Simulation summary

Crystal; Space group; Method; Result
orthorhombic Sr₂CaPt; Cmcm; r2SCAN+rVV10; "ħω_p (intraband, unscreened) 2.16 eV; smallest eigenvalue of the unscreened plasma frequency tensor 1.72 eV; position of the lowest plasmon resonance 5.76 eV; localized surface plasmon resonance quality factor −ε_1/ε_2 at 633 nm 0.68; absorptance averaged over the solar spectrum in the opaque limit 40 %; daylight transmittance of a 10 nm film 51 %"
CoSn4; P3121; r²SCAN; "ħω_p (intraband, unscreened) 1.85 eV; smallest eigenvalue of the unscreened plasma frequency tensor 1.37 eV; position of the lowest plasmon resonance 14.48 eV; absorptance averaged over the solar spectrum in the opaque limit 35 %; daylight transmittance of a 10 nm film 9 %; hyperbolic bandwidth 0.00 eV"
hexagonal SrPt₃Ge₂; P6/mmm; r²SCAN; "ħω_p (intraband, unscreened) 5.75 eV; smallest eigenvalue of the unscreened plasma frequency tensor 4.30 eV; position of the lowest plasmon resonance 15.20 eV; localized surface plasmon resonance quality factor −ε_1/ε_2 at 633 nm 0.62; absorptance averaged over the solar spectrum in the opaque limit 37 %; daylight transmittance of a 10 nm film 39 %"
Ca2ScRh7As3; I-4m2; r²SCAN; "ħω_p (intraband, unscreened) 3.27 eV; smallest eigenvalue of the unscreened plasma frequency tensor 2.55 eV; position of the lowest plasmon resonance 13.01 eV; localized surface plasmon resonance quality factor −ε_1/ε_2 at 633 nm 0.27; absorptance averaged over the solar spectrum in the opaque limit 39 %; daylight transmittance of a 10 nm film 27 %"
trigonal LaMgIrO₆; P312; r²SCAN; "ħω_p (intraband, unscreened) 1.16 eV; smallest eigenvalue of the unscreened plasma frequency tensor 1.03 eV; position of the lowest plasmon resonance 0.77 eV; spectral width of the transmission window above the plasmon 0.36 eV; absorptance averaged over the solar spectrum in the opaque limit 69 %; daylight transmittance of a 10 nm film 40 %"
orthorhombic Sr₃Al₂SnSi; Imm2; r²SCAN; "ħω_p (intraband, unscreened) 2.30 eV; smallest eigenvalue of the unscreened plasma frequency tensor 0.82 eV; position of the lowest plasmon resonance 0.67 eV; onset of interband transitions 0.65 eV; spectral width of the transmission window above the plasmon 0.00 eV; absorptance averaged over the solar spectrum in the opaque limit 59 %"
hexagonal Y₃Mg₃CuAg₂; P6̄2m; r²SCAN; "ħω_p (intraband, unscreened) 3.84 eV; smallest eigenvalue of the unscreened plasma frequency tensor 3.23 eV; position of the lowest plasmon resonance 11.59 eV; localized surface plasmon resonance quality factor −ε_1/ε_2 at 633 nm 0.76; absorptance averaged over the solar spectrum in the opaque limit 33 %; daylight transmittance of a 10 nm film 33 %"
Y3Mg2RhIr2Zn; Amm2; r²SCAN; "ħω_p (intraband, unscreened) 3.50 eV; smallest eigenvalue of the unscreened plasma frequency tensor 3.18 eV; position of the lowest plasmon resonance 13.62 eV; localized surface plasmon resonance quality factor −ε_1/ε_2 at 633 nm 0.13; absorptance averaged over the solar spectrum in the opaque limit 40 %; daylight transmittance of a 10 nm film 22 %"